First-principles data

formula & space group & case & method & ΔE (magnetically ordered → spin-disordered) [meV per spin] & fraction of the local moment magnitude retained in the spin-disordered state [%] & P(spin-disordered) − P(spin-ordered) [GPa] \\
\hline
cubic IrCd3O6 & Ia-3 & transition: Néel & r2SCAN & 53 & 103 & 0.2 \\
orthorhombic LaCmAu2 & Amm2 & transition: Néel & r2SCAN & 18 & 100 & 0.0 \\